{"formula": "W(110) with one threefold-site O atom per two top-layer W atoms (2×1 periodicity)", "case": "surface W atom (bonded to H, O and 10 W, and to S of the adsorbate; 1.1 Å below the adsorbate-free surface's top heavy atom) beside the adsorbed product of the step H2S → SH* + H* (H2S dissociates at a bond to H), surface coverage 0.88 nm⁻²", "xc": "RPBE ΔSCF on r2SCAN+rVV10 geometries", "remark": "its lab check passed, but had no case like this; the product may have lower forms", "W 4f7/2 core-level binding energy (CLBE, Fermi-level reference, aligned to one measured peak) [eV]": 31.68, "EB(W 4f7/2) − EB(substrate W 4f7/2) [eV]": 0.29}